Calculated properties

## Zr2TiPtS8 (space group P2/m, No. 10)
mBEEF results
theoretical minimum direct band gap: 1.053 eV

## Mg3TeSe2 (space group Immm), -2% biaxial strain in the (010) plane
RS-DDH results
theoretical minimum direct band gap: 1.753 eV

## AlB2N2P (space group P3m1, No. 156), under 6 GPa
HSE results
theoretical minimum direct band gap: 1.968 eV

## Cu3Se2 (space group R32, No. 155), (0001) biaxial strain, ε∥ = +3.6%, ε⊥ = 0
HSE results
theoretical band-gap energy: 0.00 eV

## PdPt3Si4 (space group P-1, No. 2), -1.5% uniaxial strain parallel to [100]
HSE results
density of states within about 0.4 eV of the Fermi energy: 0.197 states/eV per atom
strain energy Es: 2.392 meV per atom
uniaxial stress (+ tensile, − compressive): -3.314 GPa

## CaPb2 (space group R-3m, No. 166)
TM results
density of states within about 0.2 eV of the Fermi energy: 0.240 states/eV per atom
Fermi velocity averaged over the Fermi surface: 5.211 10⁵ m/s

## ZrTi6C2N5 (space group Cm), -3% uniaxial strain along [010]
PET-OMat-S (machine-learned potential) results
volume: 10.0 A^3/atom

## FeB-type MnB (space group Pnma), +1.5% uniaxial strain along [010]
r²SCAN results
magnetic moment per atom: 1.00 μB/atom
measured: unstrained MnB (Pnma): saturation moment per atom 0.96 μB